Calculations on a slab model of the monoclinic ZrO2 (110) surface (P21/c, free-standing, 8 cation layers) (with 4 adsorbed H2O per face in a 39 Å² surface unit cell) with one-shot HSE06 on r2SCAN+rVV10 orbitals and geometries (remark: not checked against measurements; some molecules are loosely bound and turn easily; sensitive to the arrangement of H; the k-mesh can miss a band edge) yield a depth of the bulk conduction band minimum below the mean vacuum level of the two faces of 2.22 eV.

With one-shot HSE06 on r2SCAN+rVV10 orbitals and geometries, we obtain for a slab model of the monoclinic HfO2 (101) surface (P21/c, free-standing, 8 cation layers) (with 2 adsorbed H2O per face in a 41 Å² surface unit cell) (remark: not checked against measurements; sensitive to the arrangement of H; the k-mesh can miss a band edge) a depth of the bulk conduction band minimum below the mean vacuum level of the two faces of 2.08 eV.

With one-shot HSE06 on r2SCAN+rVV10 orbitals and geometries, we obtain for a slab model of the monoclinic Hf0.5Zr0.5O2 (111) surface (P21/c, free-standing, 5 cation layers) (interleaved Hf and Zr atomic planes, adsorbate-free) (remark: not checked against measurements; the k-mesh can miss a band edge) a depth of the bulk conduction band minimum below the mean vacuum level of the two faces of 2.56 eV.